DFT results

r2SCAN meta-GGA run on hexagonal La₂O₃, Al_La–Ge_La complex, net charge -3 e (remark: such values missed their lab check) finished: O 1s initial-state CLS (binding-energy scale, perfect-crystal reference) of one atom at a distance of 0.9 Å from the defect centre = -0.47 eV, O 1s initial-state CLS (binding-energy scale, perfect-crystal reference) of one atom at a distance of 2.8 Å from the defect centre = -0.06 eV, O 1s binding energy shift from the defect-free crystal in the initial-state approximation, for one atom 3.0 Å from the defect centre (lower value of 2 site types at this distance) = -0.59 eV, initial-state O 1s core-level shift (CLS, binding-energy scale) from pristine bulk for one atom in the shell 3.0 Å from the defect center, higher in value of the shell's 2 site classes = -0.16 eV, O 1s initial-state CLS (binding-energy scale, perfect-crystal reference) of one atom at a distance of 3.3 Å from the defect centre = 0.49 eV, O 1s binding energy shift from the defect-free crystal in the initial-state approximation, for one atom 3.6 Å from the defect centre (lower value of 2 site types at this distance) = -0.58 eV
r2SCAN meta-GGA run on baddeleyite (ZrO₂), Ge_Zr–N_O complex, net charge +1, at the O lattice position having 3 Zr atoms 2.05 to 2.16 Å away (remark: such values missed their lab check) finished: O 1s initial-state CLS (binding-energy scale, perfect-crystal reference) of one atom at a distance of 2.1 Å from the defect centre = 2.12 eV, O 1s initial-state CLS (binding-energy scale, perfect-crystal reference) of one atom at a distance of 2.2 Å from the defect centre = 0.45 eV, O 1s initial-state CLS (binding-energy scale, perfect-crystal reference) of one atom at a distance of 2.4 Å from the defect centre = 0.71 eV, O 1s initial-state CLS (binding-energy scale, perfect-crystal reference) of one atom at a distance of 2.6 Å from the defect centre = 0.40 eV, O 1s initial-state CLS (binding-energy scale, perfect-crystal reference) of one atom at a distance of 2.8 Å from the defect centre = -0.56 eV, O 1s binding energy shift from the defect-free crystal in the initial-state approximation, for one atom 3.1 Å from the defect centre (lower value of 2 site types at this distance) = 0.25 eV
r2SCAN meta-GGA run on HfZrO₄ (space group Pc), Al_Hf–F_O complex, polar orthorhombic polymorph, (001) planes occupied alternately by hafnium and zirconium, defect of net charge -2 at the oxygen position 2.04 to 2.13 Å from 2 Hf and 2.17 Å from 1 Zr (remark: such values missed their lab check) finished: O 1s initial-state CLS (binding-energy scale, perfect-crystal reference) of one atom at a distance of 2.1 Å from the defect centre = -0.43 eV, O 1s initial-state CLS (binding-energy scale, perfect-crystal reference) of one atom at a distance of 2.2 Å from the defect centre = -0.41 eV, O 1s initial-state CLS (binding-energy scale, perfect-crystal reference) of one atom at a distance of 2.3 Å from the defect centre = -0.49 eV, O 1s initial-state CLS (binding-energy scale, perfect-crystal reference) of one atom at a distance of 2.5 Å from the defect centre = -0.50 eV, O 1s initial-state CLS (binding-energy scale, perfect-crystal reference) of one atom at a distance of 2.7 Å from the defect centre = -0.75 eV, O 1s binding energy shift from the defect-free crystal in the initial-state approximation, for one atom 2.9 Å from the defect centre (lower value of 2 site types at this distance) = -0.29 eV
r2SCAN meta-GGA run on monoclinic HfO₂ (space group P2₁/c), N_O–Ti_Hf complex, net charge -1, at the O lattice position having 4 Hf atoms 2.14 to 2.25 Å away (remark: such values missed their lab check) finished: O 1s initial-state CLS (binding-energy scale, perfect-crystal reference) of one atom at a distance of 2.2 Å from the defect centre = -0.09 eV, O 1s binding energy shift from the defect-free crystal in the initial-state approximation, for one atom 2.3 Å from the defect centre (lower value of 2 site types at this distance) = -0.44 eV, initial-state O 1s core-level shift (CLS, binding-energy scale) from pristine bulk for one atom in the shell 2.3 Å from the defect center, higher in value of the shell's 2 site classes = -0.31 eV, O 1s initial-state CLS (binding-energy scale, perfect-crystal reference) of one atom at a distance of 2.6 Å from the defect centre = -0.08 eV, O 1s initial-state CLS (binding-energy scale, perfect-crystal reference) of one atom at a distance of 2.7 Å from the defect centre = -0.31 eV, O 1s initial-state CLS (binding-energy scale, perfect-crystal reference) of one atom at a distance of 3.1 Å from the defect centre = -0.34 eV